Task: estimate the PBEsol result for the (112̄0) face of ZnSnBi₂ [#160] (6.9 Å thick film).
Answer: γ_surf 0.40 J/m2

Q: What does rev-vdW-DF2 give for 2H-tungsten(IV) telluride?
A: The average volume per atom is 25.7 Å^3/atom.

Q: What does B3LYP give for a neutral Cu interstitial defect in GeSi₅C₆ [#156] (48 atoms/cell) (remark: doubtful)?
A: The total spin moment ms of the cell is 0.500 Bohr magnetons and the maximum site-projected spin moment is 0.021 Bohr magnetons.

Q: What does PBE+D3(BJ) give for a 2D form of TaSnSe₄ [#10] (1L)?
A: The E_form is -0.42 eV atom⁻¹.